First-principles data

restructured model of amorphous Si₃N₄ containing NH₂ and NH, recoil ejection of Si from the surface, T = 0 K, cell area A = 1.16 nm², outward recoil ⊥ surface, Si bound to 4 substrate N atoms, height −3.29 Å relative to the topmost atom / r2SCAN (remark: a learned potential made the glass) / mean length of its Si-N bonds to the surface (before the kick): 1.73 Å / pre-kick Bader charge of the kicked Si: 3.04 e / pre-recoil average Bader net charge of the nitrogen atoms bonded to it: -2.21 e